Relaxed structures from a DFT study of these cases:
- bis(ethylcyclopentadienyl)ruthenium adsorbed on a full inhibitor layer of aniline (bound by aniline → C6H6N* + ½ H2; 3.9 per nm²) on Mo(110), with half a layer of O in threefold hollows (2×1)
- the reaction Ru(EtCp)2 → C14H17Ru* + H* (by C-H scission, on the surface's metal atoms; Ru(EtCp)2 = bis(ethylcyclopentadienyl)ruthenium) at a full inhibitor layer of aniline (bound by aniline → C6H6N* + ½ H2; 3.9 per nm²) on Mo(110), with half a layer of O in threefold hollows (2×1)
- the reaction [C6H5N]H* + Ru(EtCp)2 → [C6H5N]Ru(EtCp)* + EtCpH (Ru(EtCp)2 = bis(ethylcyclopentadienyl)ruthenium) at a full inhibitor layer of aniline (bound by aniline → C6H6N* + ½ H2; 3.9 per nm²) on Mo(110), with half a layer of O in threefold hollows (2×1)
- bis(ethylcyclopentadienyl)ruthenium adsorbed on a full inhibitor layer of aniline (bound by aniline → C6H6N* + ½ H2; 3.9 per nm²), less one molecule per cell, on Mo(110), with half a layer of O in threefold hollows (2×1)
- the reaction Ru(EtCp)2 → C14H17Ru* + H* (by C-H scission, on the surface's metal atoms; Ru(EtCp)2 = bis(ethylcyclopentadienyl)ruthenium) at a full inhibitor layer of aniline (bound by aniline → C6H6N* + ½ H2; 3.9 per nm²), less one molecule per cell, on Mo(110), with half a layer of O in threefold hollows (2×1)
- the reaction [C6H5N]H* + Ru(EtCp)2 → [C6H5N]Ru(EtCp)* + EtCpH (Ru(EtCp)2 = bis(ethylcyclopentadienyl)ruthenium) at a full inhibitor layer of aniline (bound by aniline → C6H6N* + ½ H2; 3.9 per nm²), less one molecule per cell, on Mo(110), with half a layer of O in threefold hollows (2×1)

They can include metastable forms and reference structures, such as a clean host or a free molecule. Learned potentials proposed many of the starting structures, and made any amorphous part.

A slab (C56H60Mo104N7O13Ru), relaxed in r2SCAN+rVV10 with the first 52 atoms held:
241
Lattice="13.7045 0 0 -5.4097 13.2607 0 0 0 30" pbc="T T F"
Mo 2.164 0.51 6
Mo 9.016 0.51 6
Mo -0.361 1.53 6
Mo 6.492 1.53 6
Mo 3.967 2.55 6
Mo 10.819 2.55 6
Mo 1.443 3.57 6
Mo 8.295 3.57 6
Mo -1.082 4.59 6
Mo 5.77 4.59 6
Mo 3.246 5.61 6
Mo 10.098 5.61 6
Mo 0.721 6.63 6
Mo 7.573 6.63 6
Mo -1.803 7.65 6
Mo 5.049 7.65 6
Mo 2.525 8.671 6
Mo 9.377 8.671 6
Mo 0 9.691 6
Mo 6.852 9.691 6
Mo -2.525 10.711 6
Mo 4.328 10.711 6
Mo 1.803 11.731 6
Mo 8.655 11.731 6
Mo -0.721 12.751 6
Mo 6.131 12.751 6
Mo 0 0 8.223
Mo 6.852 0 8.223
Mo 4.328 1.02 8.223
Mo 11.18 1.02 8.223
Mo 1.803 2.04 8.223
Mo 8.655 2.04 8.223
Mo -0.721 3.06 8.223
Mo 6.131 3.06 8.223
Mo 3.606 4.08 8.223
Mo 10.459 4.08 8.223
Mo 1.082 5.1 8.223
Mo 7.934 5.1 8.223
Mo -1.443 6.12 8.223
Mo 5.41 6.12 8.223
Mo 2.885 7.14 8.223
Mo 9.737 7.14 8.223
Mo 0.361 8.161 8.223
Mo 7.213 8.161 8.223
Mo -2.164 9.181 8.223
Mo 4.688 9.181 8.223
Mo 2.164 10.201 8.223
Mo 9.016 10.201 8.223
Mo -0.361 11.221 8.223
Mo 6.492 11.221 8.223
Mo -2.885 12.241 8.223
Mo 3.967 12.241 8.223
Mo 2.198 0.52 10.422
Mo -0.363 1.532 10.443
Mo 3.995 2.567 10.447
Mo 10.855 2.56 10.422
Mo 8.289 3.572 10.442
Mo -1.052 4.601 10.447
Mo 5.808 4.605 10.415
Mo 3.237 5.619 10.441
Mo 0.758 6.633 10.427
Mo 7.604 6.641 10.449
Mo -1.803 7.648 10.445
Mo 9.412 8.67 10.423
Mo 6.849 9.683 10.444
Mo 4.36 10.713 10.427
Mo 1.798 11.737 10.431
Mo 9.024 0.513 10.467
Mo 6.483 1.549 10.467
Mo 1.436 3.564 10.487
Mo 10.092 5.605 10.487
Mo 5.039 7.651 10.492
Mo 2.55 8.684 10.454
Mo -0.013 9.694 10.493
Mo -2.5 10.721 10.47
Mo 8.669 11.73 10.47
Mo -0.716 12.758 10.478
Mo 6.136 12.761 10.463
Mo 3.792 4.055 12.535
Mo -1.257 6.081 12.546
Mo 7.402 8.115 12.547
Mo 2.338 10.175 12.548
Mo 8.821 2 12.572
Mo 9.006 10.201 12.645
Mo 3.97 12.248 12.637
Mo -5.256 13.226 12.588
Mo 11.264 1.063 12.727
Mo 1.764 2.074 12.655
Mo -0.753 3.039 12.74
Mo 6.206 3.065 12.746
Mo 10.436 4.095 12.654
Mo 7.902 5.058 12.729
Mo 5.376 6.132 12.659
Mo 2.842 7.099 12.75
Mo 0.335 8.17 12.665
Mo -2.214 9.138 12.74
Mo -0.235 11.19 12.744
Mo 6.442 11.171 12.723
Mo -2.817 12.298 12.72
Mo 1.394 13.237 12.743
Mo 4.284 1.007 12.757
Mo 1.143 5.128 12.781
Mo 9.804 7.15 12.772
Mo 4.756 9.194 12.787
O 8.486 0.43 13.795
O 3.368 2.559 13.792
O -1.675 4.561 13.812
O 6.97 6.577 13.799
O 1.941 8.646 13.808
O -3.13 10.64 13.831
O 8.101 11.63 13.798
O 5.532 12.668 13.823
O 5.914 1.441 13.901
O 0.896 3.433 13.881
O 9.549 5.454 13.869
O 4.498 7.501 13.878
O -0.57 9.532 13.869
N 12.324 1.803 14.437
N 7.297 3.823 14.447
N 1.062 11.843 14.394
N 2.173 5.919 14.489
N -2.882 7.943 14.476
N 5.834 9.98 14.47
H 1.991 11.407 14.5
N -1.91 13.14 14.463
H -0.493 1.393 14.743
H 8.195 3.419 14.722
H 3.041 5.485 14.802
H -2.013 7.552 14.84
H 6.695 9.526 14.784
H -1.099 12.68 14.873
H 4.695 3.753 15.192
H -0.417 5.736 15.246
H 8.365 7.2 15.273
H -4.352 12.401 15.325
H 9.858 1.19 15.352
H 3.368 9.546 15.495
C 2.772 0.411 15.578
C 11.686 2.296 15.617
C 6.718 4.338 15.637
C 1.561 6.495 15.637
C 10.071 8.479 15.567
C 5.248 10.59 15.621
H 7.073 0.758 15.846
C 8.774 8.036 15.82
C 0.693 12.109 15.765
C 5.345 4.28 15.881
C 0.192 6.367 15.883
C -3.915 13.209 15.896
C 10.385 1.92 15.953
H -0.214 10.195 15.992
C 3.943 10.303 16.019
H 7.009 11.733 16.024
H 4.366 1.718 16.149
H -0.292 3.425 16.199
H -2.097 9.84 16.156
C 6.52 0.017 16.407
C 3.374 1.367 16.397
H 8.62 4.96 16.411
H 3.416 7.296 16.359
C -3.092 9.483 16.37
C 6.002 11.512 16.355
C 12.4 3.144 16.467
C 0.016 11.128 16.49
C 7.552 4.914 16.599
C 2.353 7.197 16.552
C 8.012 8.627 16.825
C 0.821 0.462 17.002
C 4.814 4.829 17.044
C -0.379 6.966 17.004
H 7.006 8.261 17.004
C 9.799 2.411 17.117
C 3.4 10.945 17.133
H 13.53 0.099 17.232
H 3.744 4.778 17.215
H -1.442 6.847 17.187
H 8.792 2.102 17.374
C -3.85 10.062 17.376
H 2.394 10.7 17.449
C 5.446 12.161 17.445
C 2.707 1.855 17.511
C 11.81 3.623 17.628
C 8.543 9.65 17.6
C 6.219 0.211 17.748
C 1.782 7.774 17.676
C 1.422 1.413 17.815
C 7.017 5.446 17.762
C -0.295 11.338 17.828
C 4.139 11.885 17.835
C 0.41 7.673 17.902
C 10.504 3.266 17.955
C 5.643 5.425 17.987
H -3.421 10.868 17.964
H 6.022 12.904 17.984
H 3.196 2.586 18.144
H 6.531 1.128 18.236
H -1.33 4.285 18.275
H 2.415 8.308 18.376
H 5.517 9.452 18.371
H 7.941 10.11 18.375
H -0.831 10.572 18.376
H 7.681 5.899 18.49
C 0.096 12.513 18.461
H 0.895 1.805 18.677
H 3.704 12.393 18.687
H -0.033 8.125 18.781
H 10.042 3.646 18.859
H 5.228 5.865 18.887
C 5.484 9.12 19.398
H 7.828 12.147 19.382
H -0.154 12.681 19.502
H 7.375 7.941 19.639
C 6.46 8.321 20.071
H 3.573 10.02 20.133
H -3.132 12.252 20.132
H 9.601 9.942 20.16
C 4.449 9.422 20.334
C 7.547 11.947 20.407
H 5.613 13.058 20.632
H -1.982 11.09 20.804
C -2.949 11.572 20.967
Ru 6.334 10.255 21.055
C -4.066 10.531 21.079
C 6.379 12.436 21.069
H 6.625 5.427 21.286
C 8.305 11.161 21.335
C 6.039 8.126 21.426
C 4.788 8.808 21.58
H -3.845 9.831 21.89
H -2.88 12.174 21.876
C 6.338 5.793 22.275
H 7.804 7.378 22.339
H 5.259 5.658 22.377
C 6.721 7.266 22.439
C 6.407 11.955 22.415
H 4.207 8.852 22.49
C 7.593 11.176 22.577
H 6.832 5.17 23.023
H 5.664 12.149 23.173
H 6.46 7.611 23.443
H 7.906 10.672 23.48

A slab (C56H60Mo104N7O13Ru), relaxed in r2SCAN+rVV10 with the first 52 atoms held:
241
Lattice="13.7045 0 0 -5.4097 13.2607 0 0 0 30" pbc="T T F"
Mo 2.164 0.51 6
Mo 9.016 0.51 6
Mo -0.361 1.53 6
Mo 6.492 1.53 6
Mo 3.967 2.55 6
Mo 10.819 2.55 6
Mo 1.443 3.57 6
Mo 8.295 3.57 6
Mo -1.082 4.59 6
Mo 5.77 4.59 6
Mo 3.246 5.61 6
Mo 10.098 5.61 6
Mo 0.721 6.63 6
Mo 7.573 6.63 6
Mo -1.803 7.65 6
Mo 5.049 7.65 6
Mo 2.525 8.671 6
Mo 9.377 8.671 6
Mo 0 9.691 6
Mo 6.852 9.691 6
Mo -2.525 10.711 6
Mo 4.328 10.711 6
Mo 1.803 11.731 6
Mo 8.655 11.731 6
Mo -0.721 12.751 6
Mo 6.131 12.751 6
Mo 0 0 8.223
Mo 6.852 0 8.223
Mo 4.328 1.02 8.223
Mo 11.18 1.02 8.223
Mo 1.803 2.04 8.223
Mo 8.655 2.04 8.223
Mo -0.721 3.06 8.223
Mo 6.131 3.06 8.223
Mo 3.606 4.08 8.223
Mo 10.459 4.08 8.223
Mo 1.082 5.1 8.223
Mo 7.934 5.1 8.223
Mo -1.443 6.12 8.223
Mo 5.41 6.12 8.223
Mo 2.885 7.14 8.223
Mo 9.737 7.14 8.223
Mo 0.361 8.161 8.223
Mo 7.213 8.161 8.223
Mo -2.164 9.181 8.223
Mo 4.688 9.181 8.223
Mo 2.164 10.201 8.223
Mo 9.016 10.201 8.223
Mo -0.361 11.221 8.223
Mo 6.492 11.221 8.223
Mo -2.885 12.241 8.223
Mo 3.967 12.241 8.223
Mo 2.199 0.52 10.422
Mo -0.363 1.532 10.443
Mo 3.995 2.567 10.447
Mo 10.856 2.56 10.422
Mo 8.289 3.572 10.442
Mo -1.052 4.602 10.447
Mo 5.808 4.605 10.416
Mo 3.238 5.619 10.441
Mo 0.758 6.633 10.428
Mo 7.604 6.641 10.449
Mo -1.803 7.648 10.444
Mo 9.412 8.671 10.423
Mo 6.849 9.683 10.444
Mo 4.36 10.713 10.427
Mo 1.799 11.737 10.43
Mo 9.025 0.513 10.466
Mo 6.484 1.549 10.467
Mo 1.436 3.564 10.486
Mo 10.092 5.606 10.486
Mo 5.038 7.651 10.491
Mo 2.55 8.684 10.455
Mo -0.013 9.694 10.494
Mo -2.5 10.722 10.469
Mo 8.669 11.73 10.47
Mo -0.716 12.758 10.477
Mo 6.137 12.761 10.463
Mo 3.793 4.056 12.534
Mo -1.256 6.083 12.544
Mo 7.402 8.116 12.544
Mo 2.338 10.177 12.548
Mo 8.824 2 12.57
Mo 9.006 10.201 12.644
Mo 3.97 12.249 12.636
Mo -5.253 13.226 12.587
Mo 11.264 1.063 12.726
Mo 1.764 2.075 12.655
Mo -0.754 3.04 12.739
Mo 6.206 3.067 12.745
Mo 10.437 4.097 12.654
Mo 7.902 5.06 12.729
Mo 5.375 6.133 12.659
Mo 2.841 7.1 12.75
Mo 0.335 8.171 12.665
Mo -2.215 9.141 12.74
Mo -0.234 11.191 12.741
Mo 6.443 11.173 12.723
Mo -2.816 12.298 12.719
Mo 1.394 13.242 12.741
Mo 4.283 1.008 12.757
Mo 1.144 5.128 12.781
Mo 9.805 7.151 12.771
Mo 4.756 9.195 12.787
O 8.485 0.431 13.796
O 3.369 2.561 13.793
O -1.673 4.564 13.811
O 6.97 6.579 13.799
O 1.943 8.648 13.809
O -3.13 10.641 13.833
O 8.102 11.631 13.797
O 5.532 12.669 13.823
O 5.913 1.443 13.901
O 0.895 3.434 13.881
O 9.548 5.455 13.869
O 4.497 7.502 13.879
O -0.57 9.535 13.868
N 12.322 1.805 14.436
N 7.294 3.825 14.446
N 1.064 11.842 14.39
N 2.172 5.922 14.49
N -2.882 7.946 14.475
N 5.834 9.98 14.47
H 1.998 11.416 14.492
N -1.909 13.14 14.462
H -0.496 1.394 14.742
H 8.191 3.417 14.72
H 3.039 5.486 14.802
H -2.015 7.552 14.839
H 6.693 9.523 14.782
H -1.098 12.68 14.873
H 4.694 3.762 15.197
H -0.418 5.744 15.249
H 8.366 7.197 15.271
H -4.356 12.411 15.319
H 9.859 1.188 15.356
H 3.366 9.556 15.497
C 2.773 0.414 15.576
C 11.685 2.298 15.617
C 6.719 4.34 15.639
C 1.562 6.498 15.639
C 10.07 8.479 15.566
C 5.251 10.591 15.622
H 7.069 0.756 15.845
C 8.774 8.032 15.821
C 0.695 12.103 15.762
C 5.346 4.286 15.886
C 0.194 6.373 15.887
C -3.917 13.218 15.891
C 10.385 1.919 15.956
H -0.209 10.187 15.986
C 3.945 10.31 16.021
H 7.019 11.723 16.025
H 4.37 1.716 16.149
H -0.296 3.432 16.194
H -2.101 9.845 16.155
C 6.519 0.012 16.405
C 3.376 1.368 16.396
H 8.624 4.956 16.409
H 3.419 7.297 16.356
C -3.095 9.484 16.37
C 6.01 11.508 16.357
C 12.398 3.149 16.465
C 0.02 11.12 16.485
C 7.558 4.913 16.6
C 2.357 7.2 16.552
C 8.013 8.618 16.829
C 0.818 0.474 16.994
C -0.374 6.97 17.011
H 7.008 8.249 17.009
C 9.802 2.407 17.122
C 4.82 4.834 17.053
C 3.406 10.954 17.135
H 13.524 0.116 17.222
H 3.751 4.784 17.227
H -1.437 6.852 17.196
H 8.796 2.095 17.382
C -3.852 10.057 17.38
C 5.458 12.159 17.446
C 2.709 1.858 17.509
H 2.399 10.714 17.452
C 11.811 3.624 17.628
C 8.543 9.639 17.606
C 6.216 0.203 17.746
C 1.789 7.775 17.679
C 1.421 1.422 17.809
C 7.027 5.444 17.765
C -0.292 11.329 17.823
C 4.149 11.892 17.836
C 0.419 7.674 17.908
C 10.507 3.263 17.959
C 5.653 5.425 17.995
H -3.425 10.863 17.969
H 6.039 12.898 17.987
H 3.199 2.587 18.143
H 6.526 1.121 18.235
H -1.33 4.287 18.274
H 2.425 8.308 18.378
H 5.518 9.465 18.393
H 7.942 10.093 18.386
H -0.827 10.56 18.37
H 7.694 5.895 18.492
C 0.095 12.504 18.457
H 0.893 1.816 18.67
H 3.717 12.402 18.689
H -0.022 8.124 18.79
H 10.047 3.64 18.865
H 5.242 5.864 18.896
H 7.894 12.115 19.343
C 5.489 9.144 19.424
H -0.159 12.671 19.497
H 7.37 7.946 19.666
C 6.462 8.342 20.1
H -3.055 12.208 20.141
H 9.637 9.914 20.167
H 3.603 10.093 20.17
C 4.468 9.477 20.369
C 7.609 11.945 20.372
H 5.683 13.08 20.562
H -1.933 11.027 20.829
C -2.892 11.527 20.98
C 6.444 12.464 21.019
Ru 6.37 10.289 21.052
C -4.03 10.507 21.084
C 8.35 11.163 21.32
H 6.559 5.462 21.391
C 6.054 8.176 21.464
C 4.814 8.879 21.621
H -3.831 9.806 21.9
H -2.823 12.13 21.888
C 6.315 5.863 22.377
H 7.824 7.409 22.355
C 6.458 12.01 22.375
H 5.237 5.762 22.517
C 6.741 7.329 22.486
H 4.252 8.958 22.541
C 7.632 11.215 22.56
H 6.815 5.248 23.127
H 5.706 12.22 23.122
H 6.516 7.711 23.486
H 7.926 10.714 23.471

A slab (C56H60Mo104N7O13Ru), relaxed in r2SCAN+rVV10 with the first 52 atoms held:
241
Lattice="13.7045 0 0 -5.4097 13.2607 0 0 0 30" pbc="T T F"
Mo 2.164 0.51 6
Mo 9.016 0.51 6
Mo -0.361 1.53 6
Mo 6.492 1.53 6
Mo 3.967 2.55 6
Mo 10.819 2.55 6
Mo 1.443 3.57 6
Mo 8.295 3.57 6
Mo -1.082 4.59 6
Mo 5.77 4.59 6
Mo 3.246 5.61 6
Mo 10.098 5.61 6
Mo 0.721 6.63 6
Mo 7.573 6.63 6
Mo -1.803 7.65 6
Mo 5.049 7.65 6
Mo 2.525 8.671 6
Mo 9.377 8.671 6
Mo 0 9.691 6
Mo 6.852 9.691 6
Mo -2.525 10.711 6
Mo 4.328 10.711 6
Mo 1.803 11.731 6
Mo 8.655 11.731 6
Mo -0.721 12.751 6
Mo 6.131 12.751 6
Mo 0 0 8.223
Mo 6.852 0 8.223
Mo 4.328 1.02 8.223
Mo 11.18 1.02 8.223
Mo 1.803 2.04 8.223
Mo 8.655 2.04 8.223
Mo -0.721 3.06 8.223
Mo 6.131 3.06 8.223
Mo 3.606 4.08 8.223
Mo 10.459 4.08 8.223
Mo 1.082 5.1 8.223
Mo 7.934 5.1 8.223
Mo -1.443 6.12 8.223
Mo 5.41 6.12 8.223
Mo 2.885 7.14 8.223
Mo 9.737 7.14 8.223
Mo 0.361 8.161 8.223
Mo 7.213 8.161 8.223
Mo -2.164 9.181 8.223
Mo 4.688 9.181 8.223
Mo 2.164 10.201 8.223
Mo 9.016 10.201 8.223
Mo -0.361 11.221 8.223
Mo 6.492 11.221 8.223
Mo -2.885 12.241 8.223
Mo 3.967 12.241 8.223
Mo 2.204 0.514 10.41
Mo 9.042 0.503 10.447
Mo -0.357 1.538 10.426
Mo 10.85 2.559 10.431
Mo 8.294 3.549 10.446
Mo -1.052 4.612 10.433
Mo 5.773 4.569 10.444
Mo 0.761 6.641 10.421
Mo -1.806 7.654 10.448
Mo 9.409 8.674 10.416
Mo 6.847 9.683 10.434
Mo 4.353 10.708 10.43
Mo 1.817 11.733 10.418
Mo 6.145 12.777 10.45
Mo 6.503 1.527 10.506
Mo 3.989 2.55 10.462
Mo 1.465 3.563 10.494
Mo 3.236 5.594 10.451
Mo 10.11 5.608 10.464
Mo 7.578 6.623 10.459
Mo 5.031 7.661 10.504
Mo 2.548 8.683 10.453
Mo 0.007 9.697 10.498
Mo -2.504 10.724 10.474
Mo 8.666 11.731 10.458
Mo -0.715 12.739 10.453
H 3.631 5.657 12.321
Mo 7.397 8.158 12.545
Mo 6.851 0.067 12.638
Mo 1.789 2.049 12.64
Mo 10.476 4.104 12.617
Mo 7.943 5.166 12.572
Mo -1.231 6.086 12.559
Mo 9.007 10.208 12.632
Mo 3.992 12.294 12.605
Mo -5.226 13.24 12.573
Mo 4.303 0.987 12.74
Mo 11.29 1.064 12.697
Mo 8.867 2.064 12.72
Mo -0.715 3.071 12.697
Mo 5.37 6.138 12.733
Mo 0.31 8.22 12.652
Mo 2.327 10.261 12.67
Mo -0.213 11.222 12.702
Mo 6.466 11.212 12.703
Mo -2.796 12.242 12.687
Mo 6.258 3.084 12.826
Mo 3.88 3.896 12.768
Mo 1.126 5.185 12.76
Mo 2.786 7.246 12.804
Mo 9.816 7.181 12.757
Mo -2.231 9.143 12.758
Mo 4.766 9.235 12.768
O 8.474 0.356 13.838
O 0.936 3.468 13.839
O -1.688 4.524 13.811
O 9.526 5.452 13.818
O 6.997 6.552 13.77
O 1.904 8.706 13.846
O -0.597 9.569 13.848
O 8.126 11.656 13.783
O 5.531 12.677 13.816
O 5.917 1.379 13.892
O 3.312 2.348 13.9
O 4.461 7.604 13.91
O -3.153 10.618 13.85
N 12.559 1.652 14.325
H -0.175 1.312 14.429
N 7.921 3.122 14.408
H 8.465 3.985 14.407
N 6.006 9.924 14.39
N 1.24 11.454 14.356
H 2.081 12.041 14.359
N -1.714 12.942 14.378
N 2.018 6.057 14.491
N -2.901 7.913 14.497
H 6.891 9.427 14.56
H -0.778 12.639 14.655
C 4.919 4.491 14.797
H -2.03 7.496 14.833
H 2.82 5.61 14.929
H 4.945 5.593 14.901
H 5.971 4.232 14.957
H 8.274 7.23 15.145
H -0.256 4.942 15.345
H -4.185 12.162 15.27
H 10.197 1.08 15.52
C 1.164 6.544 15.543
C 3.045 0.012 15.606
C 10.06 8.321 15.647
H -1.089 10.83 15.636
C 12.169 1.934 15.667
C 5.595 10.308 15.716
H 6.906 0.973 15.809
C 7.798 2.923 15.813
H 3.135 3.659 15.838
C 8.735 7.922 15.832
C 0.998 11.322 15.755
H 6.839 12.054 15.762
C 0.002 5.844 15.877
C -3.64 12.813 15.936
H 4.357 8.588 15.97
H 0.39 2.764 16.133
C 4.166 3.948 16.057
H 2.426 8.194 16.07
C 10.918 1.575 16.16
H 8.743 4.828 16.171
H 3.045 11.805 16.242
H 4.769 1.06 16.289
H 4.672 3.026 16.332
C 1.522 7.654 16.305
C -0.265 11.067 16.291
C 6.172 11.421 16.331
C 7.241 1.796 16.417
C 4.749 9.478 16.446
C 3.766 0.745 16.542
C -0.59 2.512 16.523
H -1.997 9.349 16.53
C 8.282 3.958 16.633
C -3.038 9.089 16.64
C 2.051 11.608 16.637
C -0.796 6.256 16.94
C 8.015 8.326 16.953
H 6.989 7.997 17.07
C 4.166 4.925 17.201
H -1.687 5.687 17.181
C -4.182 13.115 17.181
C 0.733 8.056 17.37
H -5.164 12.732 17.432
C 10.627 1.788 17.5
H 6.317 5.465 17.461
H 1.983 5.143 17.646
C 5.287 5.638 17.73
C -0.429 7.364 17.695
C -0.483 11.165 17.657
C 5.905 11.69 17.666
C 3.213 1.064 17.77
C 7.123 1.746 17.802
C 2.997 5.467 17.827
C -3.757 9.486 17.759
C 4.478 9.762 17.778
H 9.664 1.474 17.88
C -0.903 2.743 17.852
C 8.613 9.127 17.916
C 8.192 3.879 18.011
H 1.036 8.917 17.953
H -1.487 11.027 18.036
C 1.828 11.671 18.003
C 1.938 0.616 18.098
H 6.352 12.559 18.135
H 6.669 0.87 18.249
C 11.554 2.379 18.349
H 3.805 9.119 18.329
C 5.065 10.858 18.397
H 3.782 1.678 18.454
H -0.161 3.199 18.5
H -1.046 7.689 18.525
H -3.277 10.09 18.52
C 0.555 11.468 18.525
C 7.594 2.775 18.604
H 8.58 4.69 18.617
C 4.815 6.642 18.627
C 3.39 6.54 18.684
H 2.656 11.911 18.657
H 8.051 9.454 18.782
H 1.497 0.853 19.059
H 5.427 7.357 19.156
H 2.72 7.165 19.254
H 11.308 2.545 19.392
H 4.863 11.069 19.441
Ru 4.239 4.739 19.464
H 0.376 11.553 19.59
H 7.516 2.706 19.681
H 5.254 2.001 19.966
H 2.598 2.428 20.244
C 4.792 2.846 20.451
C 3.39 3.069 20.6
H 1.163 4.747 20.913
C 5.475 3.933 21.074
H 6.543 4.067 21.144
C 3.191 4.286 21.323
H 2.339 6.933 21.486
C 4.49 4.818 21.612
C 1.863 4.835 21.749
H 4.693 5.736 22.141
C 1.91 6.274 22.242
H 1.464 4.196 22.547
H 0.909 6.635 22.48
H 2.517 6.362 23.145
